Simulation summary

Ga₂ScZn (space group P4/mmm) was studied in DFT (LDA), where its formation enthalpy equals -0.54 eV atom⁻¹. HNi₂O₆Te (space group P1) was studied in DFT-HSE06, where its calculated smallest valence-to-conduction band separation at the same k-point equals 2.13 eV. CuLaSTe (space group P2₁/c) was studied in DFT-r2SCAN, where its high-frequency dielectric constant ε∞ (r2SCAN) equals 10.82. Within DFT-r2SCAN, In₂O₆W (space group P2₁2₁2₁) is found to have a depth of the electron polaron state below the conduction band minimum of 1.02 eV, a stabilization energy due to electron self-trapping of 0.32 eV and a depth of the self-trapped electron level on W of 1.02 eV. A dilute Ni impurity in D03 CoFe₃ (space group Fm-3m) was studied in DFT-r2SCAN, where its solution energy of Ni relative to its pure element equals -0.36 eV, its E_sol(Ni) at the solubility limit equals -0.13 eV and its change in crystal volume on incorporating a single nickel impurity equals 0.3 Å³. Within DFT-r2SCAN, RhZr7O16 (space group P1) (remark: the magnetic order is undecided) is found to have a largest local moment of 0.52 μB, a μ_0M_s of 0.04 T and a ferromagnetic stabilization energy relative to the lowest competing magnetic order of 0.0 meV per magnetic atom. Within DFT-r2SCAN, a neutral O vacancy in ScAsO3 (space group R3m) (O-rich) is found to have an energy of formation of 4.76 eV. Ba3MgTl (space group Cmcm) was studied in r2SCAN+rVV10, where its crystallographic density Dx equals 4.87 g cm⁻³, its ΔE vs. competing phases equals 23 meV atom⁻¹, its E_coh equals 2.43 eV atom⁻¹ and its density of states at the Fermi level equals 0.65 per eV per atom.